First-principles data

| Compound | Symmetry | Case | Theory | Remark | Result |
|---|---|---|---|---|---|
| CuNi<sub>2</sub>Co | P2/m | biaxially strained by -3.6% in the (010) plane | MACE-MPA-0 (machine-learned potential) | - | energy relative to the unstrained cell 34.43 meV/atom; mean in-plane stress, positive in tension -14.21 GPa |
| wurtzite gallium arsenide | P6<sub>3</sub>mc | +3.6% uniaxial deformation along [0001], cell otherwise fixed | MS2 | - | energy relative to the unstrained cell 13.97 meV/atom; uniaxial stress, positive in tension 5.247 GPa |
| CuNiCo<sub>2</sub> | R3m | +2.4% biaxial strain in (10-10), no Poisson relaxation | EAM (force field) | - | energy relative to the unstrained cell 13.25 meV/atom; mean in-plane stress, positive in tension 7.328 GPa |
| strontium disilicide | P4<sub>1</sub>32 | biaxially strained by +2.25% in the (001) plane | DFT-PBEsol | - | energy relative to the unstrained cell 5.338 meV/atom; mean in-plane stress, positive in tension 1.754 GPa |
| InGaAsSb | Pmm2 | +2.25% shear deformation between [100] and [010] | PET-OMat-S (machine-learned potential) | - | energy relative to the unstrained cell 0.855 meV/atom; shear stress 0.393 GPa |
| Nb<sub>2</sub>ZrHf<sub>3</sub>N<sub>6</sub> | P3m1 | +2.4% biaxial strain in (0001), no Poisson relaxation | DFT-PBE | doubtful | energy relative to the unstrained cell 23.51 meV/atom |
| 3R-molybdenum diselenide | - | +2% biaxial strain in (0001), no Poisson relaxation | GFN1-xTB (tight binding) | doubtful: it relaxed to a cell whose proportions differ from the given one's by over 8% | energy relative to the unstrained cell 7.835 meV/atom; mean in-plane stress, positive in tension 2.983 GPa |
| Sn5STe4 | I4/mmm | +1.5% uniaxial strain along [001], other dimensions held | DFT-PBE | - | energy relative to the unstrained cell 2.078 meV/atom; uniaxial stress, positive in tension 1.359 GPa |
| TaSi7C8 | R3m | +1.6% uniaxial strain along [0001] | DFT-PBE | - | energy relative to the unstrained cell 4.034 meV/atom; uniaxial stress, positive in tension 7.411 GPa |
| Sn<sub>2</sub>LaKO<sub>6</sub> | P4/mmm | biaxially strained by +1.6% in the (001) plane | DFT-PBEsol | - | energy relative to the unstrained cell 6.221 meV/atom; mean in-plane stress, positive in tension 4.753 GPa |
| VSe | Cmcm | +1% biaxial strain in the (001) plane | MACE-MPA-0 (machine-learned potential) | doubtful: it relaxed to a cell whose proportions differ from the given one's by over 8% | energy relative to the unstrained cell 0.888 meV/atom; mean in-plane stress, positive in tension 0.808 GPa |
| PbGe<sub>5</sub> | C2/m | +3% uniaxial deformation along [100], cell otherwise fixed | DFT-PBEsol | doubtful | energy relative to the unstrained cell 7.121 meV/atom |
| Li4Cl3Br | C2/m | +2.4% biaxial strain in the (010) plane, other dimensions held | DFT-PBEsol | - | energy relative to the unstrained cell 4.182 meV/atom; mean in-plane stress, positive in tension 1.719 GPa |
| ordered W<sub>0.5</sub>Mo<sub>0.5</sub>N | Imm2 | under uniaxial strain of -1% in the [100] direction | DFT-PBEsol | - | energy relative to the unstrained cell 1.730 meV/atom; uniaxial stress, positive in tension -5.518 GPa |
| HfSi<sub>3</sub>O<sub>8</sub> | P2 | biaxially strained by -1.5% in the (001) plane | PET-OMat-S (machine-learned potential) | - | energy relative to the unstrained cell 6.702 meV/atom; mean in-plane stress, positive in tension -8.170 GPa |
| SnCuPF | P4/mmm | +4.5% shear strain between [001] and [100] | PET-MAD-S 1.6 (machine-learned potential) | - | energy relative to the unstrained cell 2.047 meV/atom; shear stress 0.849 GPa |
| CdHgZnSe3 | Imm2 | -0.75% uniaxial strain along [100] | MACE-MPA-0 (machine-learned potential) | - | energy relative to the unstrained cell 0.220 meV/atom; uniaxial stress, positive in tension -0.332 GPa |
| Ga<sub>2</sub>CdGeN<sub>4</sub> | I-4 | biaxially strained by -1.5% in the (001) plane | SevenNet-l3i5 (machine-learned potential) | - | energy relative to the unstrained cell 3.635 meV/atom; mean in-plane stress, positive in tension -3.124 GPa |
| berlinite aluminum phosphate | - | biaxially strained by -1% in the (0001) plane | DFT-PBE | - | energy relative to the unstrained cell 0.778 meV/atom; mean in-plane stress, positive in tension -0.693 GPa |
| SnTiBa<sub>2</sub>O<sub>6</sub> | Pmm2 | biaxially strained by -0.75% in the (001) plane | DFT-PBE | - | energy relative to the unstrained cell 1.419 meV/atom; mean in-plane stress, positive in tension -2.168 GPa |
| ordered Ga<sub>0.25</sub>Al<sub>0.75</sub>N | Cm | biaxially strained by -0.75% in the (001) plane | MACE-MPA-0+D3(BJ) (machine-learned potential) | - | energy relative to the unstrained cell 1.301 meV/atom; mean in-plane stress, positive in tension -2.623 GPa |
| wurtzite Si<sub>0.5</sub>Ge<sub>0.5</sub> | - | under uniaxial strain of +1.2% in the [11-20] direction | DFT-PBEsol | - | energy relative to the unstrained cell 1.415 meV/atom; uniaxial stress, positive in tension 1.759 GPa |
| BaHfN2 | R3m | +2.4% biaxial strain in the (0001) plane | DFT (r2SCAN) | - | energy relative to the unstrained cell 12.97 meV/atom; mean in-plane stress, positive in tension 4.256 GPa |
| Ga3AlN4 | Cm | +1% biaxial strain in the (001) plane | PET-OMat-S (machine-learned potential) | - | energy relative to the unstrained cell 2.538 meV/atom; mean in-plane stress, positive in tension 3.478 GPa |